Calculated properties

ScCuCaTe2Se (space group No. 63) | r2SCAN meta-GGA | mean Ca Bader volume: 14.8 Å³ | mean Cu Bader volume: 14.6 Å³ | mean Sc Bader volume: 11.5 Å³ | mean Te Bader volume: 38.8 Å³ | mean Se Bader volume: 29.6 Å³